| compound | symmetry | case | measured | method | remark | result |
|---|---|---|---|---|---|---|
| LaCu2F8 | I422 | neutral Xe interstitial, 33-atom cell, from the pure elements | - | PBEsol | - | formation energy 1.35 eV |
| Y2S2Se | Immm | - | - | HSEsol | - | theoretical band gap 2.71 eV |
| Sb3AsN4O4 | P1, No. 1 | - | - | r2SCAN | - | theoretical band gap 1.89 eV |
| Ti3AlC | R-3m, No. 166 | point defect In_{Al}, 1-in-7 replacement | - | r2SCAN | - | lattice constant a 5.906 Å; lattice constant c 7.231 Å; mean distance from the doped site to its 12 nearest neighbours 3.002 Å; change in volume per atom 0.627 % |
| Nb6Mo5Pt | C2/m | neutral Mo-on-Nb antisite (next to 7 Mo, 6 Nb and 1 Pt), 24-atom cell, from the pure elements | - | HSE06 | doubtful: it includes the strain energy of another functional's geometry | formation energy 0.56 eV |
| (11-20)-oriented MgLa2HfO6 surface | R-3, No. 148 | thickness t = 8.6 Å | - | r2SCAN | - | electron affinity 1.84 eV |
| Al2C | P-3m1 | (11-20) surface, 4.6 Å film | - | PBEsol | - | density of states within about 0.2 eV of the Fermi level 0.431 states/eV per atom |
| Sb2Se | P-3m1, No. 164 | neutral point defect Se_{i}, Se-rich limit, 36-atom supercell | - | rVV10 | - | formation energy 1.63 eV |
| chalcopyrite magnesium germanium phosphide | - | - | MgGeP2 (sphalerite, F-43m): band gap = 2.0 eV | mBJ | - | theoretical widest gap near the Fermi level 2.215 eV; theoretical gap between filled and empty levels 2.215 eV |
| MnCo2Sn | Fm-3m | Cd substituting for Sn, 12.5% Cd | - | PBEsol | - | net spin moment of the cell 38.53 μB; largest spin moment on one atom 3.103 μB |
| (100)-oriented Pb4SnSe5 surface | C2/m, No. 12 | thickness t = 18.6 Å | - | HSE06 | - | theoretical band gap 0.75 eV |
| nickel disilicide (NiSi2) | Fm-3m, No. 225 | point defect Zr_{Ni}, 1-in-8 replacement | - | PET-OMat-S (machine-learned potential) | - | substitution energy 2.23 eV |
| La2CuSn4 | Pm, No. 6 | - | - | PBEsol | - | theoretical band gap 0.00 eV |
| (100)-oriented NiBi4 surface | P4/nbm, No. 125 | thickness t = 9.7 Å | - | LDA | doubtful: it includes the strain energy of another functional's geometry | surface energy 0.53 J/m² |
| Zn2Ge3O8 | C2/m | (100) surface, 9.6 Å film | - | HISS | - | electron affinity 2.49 eV |
| CsTlZn2Sb2 | P-3m1 | - | - | HSE06 | - | theoretical band gap 0.87 eV |
| In6P2As3Sb | P3m1, No. 156 | - | - | LDA | - | density of states within about 0.4 eV of the Fermi level 0.497 states/eV per atom |
| BaRhO6I | P312 | neutral Rh interstitial, 27-atom cell, from the pure elements | - | TM | doubtful: it includes the strain energy of another functional's geometry | formation energy 3.20 eV |
| MnHgC4N4S4 | I-4 | As substituting for S, 1 in 8 | - | PBEsol | - | theoretical widest gap near the Fermi level 1.190 eV; theoretical gap between filled and empty levels 0.313 eV |
| Mg5GaSn | P4/mmm | - | - | HSE06 | doubtful | density of states within about 0.4 eV of the Fermi level 0.229 states/eV per atom |
| (100)-oriented Ag8As surface | I4/mmm, No. 139 | thickness t = 8.7 Å | - | HSE06 | doubtful | work function 4.28 eV |
| TaRuCu2 | I4/mmm | - | - | r2SCAN+rVV10 | - | density of states within about 0.4 eV of the Fermi level 0.358 states/eV per atom |
| CrCo5 | C2/m | (100) surface, 3.7 Å film | - | PBEsol+SOC | doubtful | surface energy 3.09 J/m² |
| SrPbTi2O6 | C2/m | neutral Sr vacancy, 40-atom cell | - | HSE06 | - | mean outward shift of the defect site's first shell of neighbours 0.096 Å; largest shift of a host atom 0.497 Å |